Simulation summary

formula  symmetry  method  result
hexagonal Sc₆FeGa₂  P6̄2m  r²SCAN  average atomic basin volume of scandium from Bader analysis 13.8 Å3; average atomic basin volume of iron from Bader analysis 34.4 Å3; average atomic basin volume of gallium from Bader analysis 34.1 Å3
triclinic La₄Cu₆MnS₁₀  P1̄  r²SCAN  occupied Mn 3d band center relative to the valence band maximum -3.14 eV; per-atom electron population of the occupied S(3p) states 4.8; occupied S 3p band center relative to the valence band maximum -3.45 eV
C13H11N  Pc  r²SCAN+rVV10  principal EFG component V_zz at the N site -9.56 ×10²¹ V/m²; electric field gradient asymmetry η at the nitrogen nucleus 0.30; magnitude of C_Q(N) 4.72 MHz; highest-frequency N NQR line 3.90 MHz
CsCuHfTe2S  Cmcm  r²SCAN+rVV10  distance to the convex hull 32 meV per atom; cohesive energy 4.37 eV/atom; volumetric mass density 6.48 g/cc; energy of formation including the spin-orbit interaction -1.083 eV/atom
La7Rh3  P63mc  r²SCAN  La 5d projected DOS at the Fermi level (states/eV per La atom) 1.10; La 4f projected DOS at the Fermi level (states/eV per La atom) 0.094; Rh 4d projected DOS at the Fermi level (states/eV per Rh atom) 0.24
monoclinic HgVBr₂  P2/c  r²SCAN+U+rVV10  nearest-neighbour V–Br distance 2.63 Å; shortest Hg–Hg distance 3.70 Å
monoclinic RuP₄  -  r²SCAN  average electron effective mass 0.76 mₑ
rhombohedral Mn₂Fe₃Nb(PO₄)₆  R3  r²SCAN+U  elastic constant C15 -2.2 GPa
monoclinic Na₂PaTi₂S₆  C2/m  r²SCAN  N(E_F) including spin-orbit coupling 0.21 per eV per atom
hexagonal LaZnGa₄  P6/mmm  r²SCAN  ε_2^inter(3 eV) 14; ε_2^inter(5 eV) 8.5
GdPdAl  P-62m  r²SCAN  Gd 5d projected DOS at the Fermi level (states/eV per Gd atom) 0.69; Gd 4f projected DOS at the Fermi level (states/eV per Gd atom) 0.043; Pd 4d projected DOS at the Fermi level (states/eV per Pd atom) 0.17; Al 3p projected DOS at the Fermi level (states/eV per Al atom) 0.54
C34H26O4  P-1  r²SCAN  electronic band gap at the r2SCAN level without SOC 1.21 eV
orthorhombic CaAu₅Al₂  Immm  r²SCAN  bare Drude plasma energy 5.90 eV; smallest principal Drude plasma energy ħω_p 5.47 eV; lowest plasmon energy 11.31 eV; plasmonic quality factor −ε_1/ε_2 at 633 nm 0.99; solar absorptance α_s (opaque) 24 %; fraction of daylight transmitted by a 10-nm-thick film 26 %
monoclinic La₃Ni₂  C2/m  r²SCAN  elastic constant C44 13.2 GPa; elastic constant C55 7.6 GPa; elastic constant C66 10.5 GPa; elastic constant C15 8.3 GPa; elastic constant C25 0.1 GPa; elastic constant C35 -0.9 GPa
rhombohedral LaY₂Ir₇Cu₂  R3̄m  r²SCAN  plasma frequency 2.53 eV; Fermi velocity v_F (rms) 2.67 ×10⁵ m/s; ρ_0λ product 22.1 ×10⁻¹⁶ Ω m²; lowest plasma frequency ω_p 1.84 eV; ħω_p (max) 2.81 eV; ρλ along the most favorable axis 18.1 ×10⁻¹⁶ Ω m²
Mn3Cr2Sn(PO4)6  P1  r²SCAN+U  elastic constant C11 225 GPa; elastic constant C12 97.5 GPa; elastic constant C13 103 GPa; elastic constant C22 209 GPa; elastic constant C23 119 GPa; elastic constant C33 228 GPa
RbK3Os2O6  P-3  HSE06  calculated electronic band gap 3.2 eV
hexagonal MoSeS  P6̄m2  r²SCAN+rVV10  elastic constant C11 209 GPa; elastic constant C12 52.5 GPa; elastic constant C13 10.9 GPa; elastic constant C33 48.7 GPa; elastic constant C44 15.6 GPa
rhombohedral Ag₅CuF₈  R3m  HSE06  size of the largest magnetic moment inside any copper atomic sphere 0.81 μB; size of the largest magnetic moment inside any silver atomic sphere 0.20 μB
cubic PtAlSi  F4̄3m  r²SCAN  plasma frequency 7.32 eV; Fermi velocity v_F (rms) 10.5 ×10⁵ m/s; ρ_0λ product 10.1 ×10⁻¹⁶ Ω m²
rhombohedral Ba₂Ag₁₅Sn₂  R3̄m  r²SCAN  bare Drude plasma energy 3.67 eV; smallest principal Drude plasma energy ħω_p 3.34 eV; lowest plasmon energy 7.83 eV; plasmonic quality factor −ε_1/ε_2 at 633 nm 1.2; solar absorptance α_s (opaque) 27 %; fraction of daylight transmitted by a 10-nm-thick film 35 %
rhombohedral RaRh₄O₈  R3̄m  r²SCAN  CIE 1976 lightness 50; a* -4; color parameter b* -12; metric chroma C*_ab 13
rhombohedral Li₆TiI₈  R3̄m  r²SCAN+U+rVV10  m_h (∥ ab) 12 mₑ
triclinic Pd(O₂)F₂  P1̄  r²SCAN with spin–orbit coupling  r2SCAN+SOC band gap 1.19 eV